compound; space group; theory; theoretical maximum bandgap in the neighbourhood of the Fermi energy [eV]; theoretical gap between the highest occupied and lowest unoccupied levels [eV]
InGaAl2N4; No. 6; r²SCAN; 2.118; 2.118
cubic BaMnO3; -; PBEsol; 0.359; 0.359